First-principles data

formula & symmetry & system & functional & remark & mean density of states in a window of roughly ±0.2 eV centred on E_F [states/eV per atom] \\
\hline
In (111) & Im-3m, no. 229 & film thickness 4.3 Å & PBE & doubtful & 0.392 \\
palladosilicide (Pd₂Si) & - & - & PBE & - & 0.224 \\